Calculated properties

Q: What does r²SCAN, harmonic give for intermetallic ScPt₇ in No. 225?
A: The r2SCAN wavenumber of the lowest Γ-point optical phonon (negative when imaginary) is 82 cm⁻¹, the ω_max(Γ) (r2SCAN, no LO-TO splitting) is 218 cm⁻¹, the DFT (r2SCAN) frequency of the lowest-lying period-doubling lattice mode (imaginary taken as negative) is 55 cm⁻¹, the most negative vibrational frequency with the r2SCAN meta-GGA (0 if all frequencies are real) is 0 cm⁻¹, the highest frequency in the r²SCAN phonon dispersion is 240 cm⁻¹ and the mean phonon wavenumber at the r²SCAN level is 127 cm⁻¹.